Computed values

Ga4AsP3 (space group P-43m) | PET-MAD-S 1.6 (machine-learned potential) | mixing energy relative to GaP and GaAs in the F-43m structure 7.842 meV/atom